DFT results

Na3LaAc2Te6 (C2/m) by r²SCAN+rVV10 → distance to the next valence band 0.03 eV
LiTl₂TaS₄ (No. 5) by r²SCAN+rVV10 → distance to the next valence band 0.63 eV